Calculated properties

The C-F pair (C_O–Fᵢ) in baddeleyite-type hafnium(IV) oxide (charge 0, spin 1/2, on the O site with 3 Hf at a mean 2.08 Å, about C1 symmetry, nucleus: O with 1 C at 1.44 Å and 3 Hf at 2.11 to 2.21 Å, 1.44 Å from the atom with the most spin) was studied in hybrid DFT (HSE06) (remark: a lower, rearranged state exists), where its ¹⁷O A_iso equals -15.4 MHz, its ¹⁷O dipolar hyperfine coupling T (A∥ = a_iso + 2T) equals -18.0 MHz, its CQ(¹⁷O) equals -6.43 MHz, its electric field gradient asymmetry parameter equals 0.21, its spin density integrated over the atom's Voronoi cell equals 0.105 electrons and its net s-electron spin within the atom's projector augmented-wave sphere equals 0.002 electrons.
An O atom (bonded to 1 In, 1 Ga and 1 Zn; 3.71 Å from the defect) at an O vacancy holding one H (charge +1; as H on metal; the missing O was bonded to 1 In, 1 Ga and 1 Zn; nearest metals In at 2.1 Å, Zn at 2.4 Å, Ga at 3.3 Å, In at 3.5 Å and Zn at 3.7 Å) in low-density non-crystalline InGaZnO₄ (mass density 5.24 g/cm³) was studied in HSE06 on r2SCAN geometries (remark: such values missed their lab check; a learned potential made the glass; includes a lasting rearrangement of the glass), where its ¹⁷O C_Q equals 5.92 MHz.
Within G₀W₀@r2SCAN + r2SCAN relaxation energies, a Si interstitial defect (Siᵢ) in aluminium nitride (AlN) (remark: a lower state may be missing; an unsure finite-size correction; the host's gap may be too narrow; not converged with the cell's size; not checked against measurements) is found to have an ε(2+/0) − Ev of 4.09 eV.
Within scalar-relativistic r2SCAN, the isolated neutral Hg–Hg diatomic system (lowest electronic state found, relative to the separated-atom limit) (remark: not checked against measurements) is found to have a two-body interaction energy at 0.45 Å separation of 8309.9 eV, a two-body interaction energy at 0.5 Å separation of 5785.2 eV, a two-body interaction energy at 0.6 Å separation of 3047.4 eV, a two-body interaction energy at 0.7 Å separation of 1726.7 eV, a two-body interaction energy at 0.8 Å separation of 1021.1 eV and a two-body interaction energy at 0.9 Å separation of 626.0 eV.
Within ωB97M-V/SMD//B3LYP-D4, the aqueous cleavage of the Y-O bond of YF2(H2O)-OY(OH)2(H2O) (a cluster model of Y2O3) by F⁻ (3 further explicit waters, etchant at 1 mol/L, a path on which the metal first binds the new group) (remark: this method missed its lab check; includes the metal's uptake of water; the metal may hold too few waters; forms with a further bridge, which can be much lower, were left out) is found to have a relative Gibbs energy of the post-reaction complex (25 °C, separated reactants as zero) of -53.6 kJ mol⁻¹.
Within r2SCAN ΔSCF on r2SCAN+rVV10 geometries, a surface Ta atom (bonded to 5 N, and to F of the adsorbate; 0.7 Å below the adsorbate-free surface's top heavy atom; one of 3 alike) beside reacted MoF6 (split into F5Mo (on N and Ta) and F (on Ta)) on clean, distorted cubic TaN(100) surface (adsorbed at an areal density of 0.65/nm²) (remark: its lab check passed, but had no case like this; the thin slab distorts; the surface is metastable, as it has a lower form; the slab is probably too thin, so it may be 0.4 eV off; other products may be lower) is found to have a Ta 4f7/2 relative binding energy (substrate line set to zero) of 0.08 eV, a Ta 4f7/2 CLS in the initial-state approximation, relative to the substrate peak of 0.00 eV and a final-state component of the Ta 4f7/2 CLS (referenced to the substrate line) of 0.08 eV.
Within transition-state theory on rev-vdW-DF2//r2SCAN+rVV10, HfCl4 adsorbed on a full inhibitor layer of benzaldehyde (bound by benzaldehyde → C7H5O* + ½ H2; 2.0 per nm²), less one molecule per cell, on bare W(110) (1.48 nm² cell) (remark: not checked against measurements; with estimated vibrations) is found to have an Arrhenius E_des for intact molecular desorption at 250 °C of 2.57 eV, a lg(k_des/s⁻¹), molecular desorption, T = 150 °C of -12.3, a lg(k_des/s⁻¹), molecular desorption, T = 250 °C of -6.4 and a lg(k_des/s⁻¹), molecular desorption, T = 350 °C of -2.5.
A free-standing 4.05 nm thick (111) film of cubic gold (Au) (Fm3̄m, #225) (at 300 K, for charge transport in the [101̄] direction in a slab of 17 atomic planes) was studied in RPBE on rescaled r2SCAN geometries (remark: not checked against measurements), where its Sharvin conductance per unit width equals 45.6 G₀/nm, its ballistic Landauer conductance per cross-sectional area G/A equals 0.857 ×10¹⁵ S/m², its Sharvin conductance per unit area relative to the bulk value equals 0.982 and its conductivity ratio σ/σ_bulk assuming equal, constant relaxation times equals 0.945.
Within rev-vdW-DF2, N(CH3)2 adsorbed on Mo(321) is found to have a shortest N–Mo bond length between adsorbate and surface of 2.16 Å, a maximum C-H bond length within the adsorbate of 1.11 Å and an intra-adsorbate C–N bond length of 1.48 Å.
the third transition state in the aqueous cleavage of the Ge-N bond of Ge(OH)3-NHGe(OH)3 (a cluster model of the oxidised surface of a nitride of Ge) by OH⁻ (3 further explicit waters, etchant at 1 mol/L, associative path; at this point: H transfer) was studied in B3LYP-D4/C-PCM, where its d(Ge–N) for the bond to the leaving group equals 2.235 Å and its absolute value of the imaginary frequency equals 340 cm-1.
The etch step ClF3(g) → ClF2 (near the surface, with no covalent bond to it) + F (on 1 S), where the ClF2 is held as an anion (ClF3 breaking its Cl-F bond) on monolayer MoS2 (1.40 nm² supercell) was studied in RPBE//r2SCAN+rVV10 (remark: not checked against measurements), where its initial-state adsorption energy E_ads (negative values indicate binding) equals 0.07 eV and its reaction energy from the separated reactants to the product equals 0.18 eV.
W replacing In, plus added H, near the interface of an amorphous Al₂O₃ layer on amorphous In₃GaZn₂O₈ (depth in a-In₃GaZn₂O₈ = 2.5 Å, relative to interface 1) was studied in hybrid DFT (HSE06) (remark: one site in one model; includes a wider rearrangement of the stack; its depth differs with its charge; not checked against measurements), where its defect passivation energy, H₂ molecule reference, mid-gap Fermi level of amorphous In₃GaZn₂O₈ (negative = energy released) equals -2.53 eV.